First-principles data

Na3Ba3BiP2 (P-6) by HSE03 (remark: doubtful: it includes the strain energy of another functional's geometry) → mixing enthalpy with respect to P-62m NaBaP and P-62m NaBaBi 27.56 meV atom⁻¹